Calculated properties

* Ni at the Σ3(112)[11̄0] symmetric tilt GB in fcc Rh, 1.41 solute atoms per nm²: RPBE (remark: the same calculation in r2SCAN missed its lab check) impurity segregation energy at its preferred segregation site, relative to its preferred site in bulk rhodium (negative if bound) -0.14 eV